Calculated properties

r²SCAN run on tetragonal K2Na2OI2 (space group I4/mmm, #139) (remark: doubtful) finished: hole effective mass mh* harmonically averaged over directions = 1.684 mₑ